First-principles data

Formula; System; Theory; Remark; Result
Si-site S at the symmetric tilt grain boundary with (112) boundary plane and [1-10] tilt axis in C11b WSi2; 1 solute atom per 0.82 nm²; RPBE; not checked against measurements; Rice-Wang change in the work of separation per solute atom (negative if embrittling) (solute at its most stable site on either fracture surface) -0.99 eV
Zn solute at the Σ13 (510)/[001] symmetrical tilt grain boundary of bcc Mo; 1 solute atom per 0.76 nm²; r2SCAN; only its sign was checked against measurements; "Rice-Wang change in the work of separation per solute atom (negative if embrittling) (solute left where the cleavage finds it) -1.12 eV; change in the work of separation per area (solute left where the cleavage finds it) -0.24 J/m²"
W substituting for Ir at the Σ3 (112)[1-10] symmetric tilt grain boundary in CsCl-type IrAl; one solute atom per 0.88 nm²; RPBE; not checked against measurements; Rice-Wang change in the work of separation per solute atom (negative if embrittling) (solute left where the cleavage finds it) 0.96 eV
fcc Cu Σ13 (510)[001] symmetric tilt grain boundary containing O; 1 solute atom per 0.98 nm²; PBEsol; only its sign in r2SCAN was checked against measurements; Rice-Wang change in the work of separation per solute atom (negative if embrittling) (solute at its most stable site on either fracture surface) -1.07 eV